DFT results

We ran r2SCAN meta-GGA on Sr2Ir4AlSi3 [P-4m2] and found that its bare conduction-electron plasma energy Ep is 4.05 eV, its lowest principal unscreened plasma frequency is 3.14 eV, its energy of the lowest-lying plasmon is 16.99 eV, its localised surface plasmon Q factor (−ε1/ε2) for 633 nm light is 0.10, its solar absorptance αs (opaque) is 43 % and its luminous transmittance of a 10 nm thick film is 32 %. When Zr2Ta2Ru [I4/mmm] is calculated with r2SCAN meta-GGA, the bare conduction-electron plasma energy Ep is 4.93 eV, the lowest principal unscreened plasma frequency is 2.78 eV, the energy of the lowest-lying plasmon is 19.56 eV, the solar absorptance αs (opaque) is 38 %, the luminous transmittance of a 10 nm thick film is 19 % and the width of the photon-energy range with hyperbolic dispersion is 0.00 eV.